Q: What does r2SCAN meta-GGA give for Mg$_6$Ir$_2$Pd (space group P-3m1)?
A: The ε$_1$ at 633 nm is -8.5 and the imaginary permittivity ε″ at 633 nm is 16.

Task: estimate the r2SCAN meta-GGA result for Ag$_2$FeGeS$_4$ (space group I-42m).
Answer: formation energy -0.4 eV/atom

Q: What does HSE06 hybrid DFT give for Cu$_2$O (cuprous oxide) (space group Imma)?
A: The theoretical direct band gap is 1.17 eV, the theoretical band gap with SOC is 0.80 eV and the theoretical minimum direct band gap with spin-orbit coupling is 1.09 eV.
Experimentally, Cu2O (cuprite, Pn-3m) has a band gap of 2.17 eV. Experimentally, Cu2O (phase not stated) has a band gap of 2.1 eV (direct, formed by oxidation in air at 1000-1030 C).

Q: What does HSE06 hybrid DFT give for EuCl$_3$·6H$_2$O (space group P2/c)?
A: The theoretical E$_{gap}$ is 3.0 eV.